First-principles data

crystal  space group  case  functional  remark  result
polar Pca2₁ phase of Hf0.5Zr0.5O2 with 6.25 cat.% Sc and 6.25 cat.% Ta  -  cell and ions relaxed to zero stress, single Hf14Zr14Sc2Ta2O64 SQS cell, single-domain state, 1 along the long axis, 3 along P measured from the fluorite phase  r2SCAN+rVV10  not checked against measurements  piezoelectric coefficient e33 -1.50 C m⁻²; piezoelectric coefficient e31 -1.75 C m⁻²; piezoelectric coefficient e32 -1.65 C m⁻²; piezoelectric coefficient e15 -0.28 C m⁻²; piezoelectric coefficient e24 0.68 C m⁻²
the gas-phase dissociative ionization e⁻ + Zn(NHtBu)2 → Zn(NHtBu)⁺ + NHtBu + 2 e⁻  -  -  ωB97M-V//ωB97X-D3(BJ)  not checked against measurements  minimum energy thermochemically required for the reaction at 0 K 10.83 eV
non-crystalline In–Ga–Zn oxide with [In]:[Ga]:[Zn] = 1:1:4  -  O atom (bonded to 1 In, 1 Ga and 1 Zn; 3.08 Å from the defect) at interstitial H (charge -1; as H on metal; nearest metals In at 1.8 Å, Ga at 2.4 Å, Zn at 2.6 Å, Zn at 2.7 Å and Ga at 3.3 Å)  r2SCAN  not checked against measurements; a learned potential made the glass; usually not the lowest form at this charge; without the cell's charged background, about 0.2 eV higher per unit of positive charge; with the core hole its sign may differ  initial-state contribution to the O 1s binding energy shift from the average over O atoms in the defect-free film -0.54 eV; O 1s binding energy shift in the initial-state approximation, relative to the same atom without the defect -0.16 eV
a Si vacancy near the interface of SiO2 on Si(001) under 1.5% biaxial tension  -  2.1 Å into the Si from interface 1, at a site bonded to 4 Si  HSE06  one site in one model; one charge is only metastable; the defect moves or rebonds away from this site; includes a wider rearrangement of the stack; a lower state of another sort isn't counted; this method missed its lab check  (0/-1) charge transition level above the Si VBM 1.05 eV; (0/-1) charge transition level below the CBM of Si -0.18 eV; (0/-1) charge transition level above the VBM of amorphous SiO2 4.57 eV; depth of the (0/-1) defect level below the conduction band edge of amorphous SiO2 2.91 eV; (-1/-2) charge transition level above the Si VBM 1.08 eV; (-1/-2) charge transition level below the CBM of Si -0.21 eV
HfZrO4  P-1  Zn on Zr's site, an ordered alloy  r2SCAN  -  QTAIM charge of the Zn atom with the defect in the 0 charge state 1.41 e; QTAIM charge of the Zn atom with the defect in the -2 charge state 1.40 e
amorphous In-Ga-Zn oxide (In:Ga:Zn = 10:1:1)  -  In atom (bonded to 6 O; 3.79 Å from the defect) at an O vacancy holding one H (charge -1; as H on metal; the missing O was bonded to 3 In; nearest metals In at 2.1 Å, In at 2.2 Å, In at 2.3 Å, In at 2.6 Å and In at 3.6 Å)  r2SCAN  such values missed their lab check, which had only other elements; a learned potential made the glass; it may ionize in a larger cell; metals trap two of the electrons, and in HSE06 such forms are almost never as stable as charge +1  ¹¹⁵In NMR quadrupolar coupling parameter C_Q -317 MHz; electric-field-gradient (EFG) asymmetry η 0.79
the gas-phase reaction MoO2Cl2 + H2O → MoO2Cl(OH) + HCl  -  -  PBE0-D3(BJ)  -  imaginary frequency of the transition state (absolute value) 685 cm^-1; d_TS(O-H), breaking bond 1.297 Å; d_TS(Mo-Cl), breaking bond 2.787 Å; forming Cl-H bond length in the transition state 1.458 Å; forming Mo-O bond length in the transition state 1.998 Å
the aqueous cleavage of the B-N bond of B(OH)2-NHSiH3 (a cluster model of SiBN) by water  -  3 further explicit waters, in pure water, associative path  r2SCAN-D4/SMD//B3LYP-D4  this method missed its lab check  Gibbs free energy of the reactant complex relative to the separated reactants at 25 °C 10.3 kJ mol⁻¹; ΔG(INT1, adduct) at 25 °C relative to separated reactants 59.4 kJ mol⁻¹; G_rel of the 2nd TS (3 H transfers, T = 25 °C, zero at isolated reactants) 64.1 kJ mol⁻¹; free energy of intermediate 2 (an adduct) with respect to the isolated reactants at 25 °C 18.7 kJ mol⁻¹; Gibbs free energy of TS3 (B-N bond cleavage) relative to the separated reactants at 25 °C 25.4 kJ mol⁻¹; G_rel of the product complex (25 °C, reference: infinitely separated reactants) -9.7 kJ mol⁻¹